Task: estimate the PBE result for B$_2$SO$_6$ in I$\bar{4}$2d, tetragonal.
Answer: density 2.67 g/cm³, energy above competing phases 47 meV/atom and cohesive energy 5.57 eV/atom

Q: What does r²SCAN linear response give for Rb$_5$Ni$_2$Pd$_3$F$_{15}$ in R$\bar{3}$m, rhombohedral?
A: The magnon bandwidth by linear response is 289 meV.

Q: What does PBEsol give for FrRbHfF$_6$ in R3, rhombohedral?
A: The density is 4.72 g/cm³.

Q: What does r²SCAN+rVV10 give for thallium trifluoride in R$\bar{3}$c, rhombohedral?
A: The net magnetic moment is 0.0 μB/atom.

Q: What does r²SCAN+U give for Rb$_2$NaMoF$_6$ in Fm$\bar{3}$m, cubic?
A: The density is 4.19 g/cm³ and the energy above competing phases is -55 meV/atom.
In experiments on it, the density is 4.13 g/cm³ (elpasolite, powder).

Q: What does r²SCAN+U give for MgFeMoO$_4$ in Imma, orthorhombic?
A: The formation energy is -2.2 eV/atom.

Q: What does r²SCAN+U give for Ac$_2$NiCoO$_6$ in I4/m, tetragonal?
A: The density is 9.07 g/cm³.

Task: estimate the optB86b-vdW result for KSbSe3 in P-1.
Answer: formation energy -0.5 eV/atom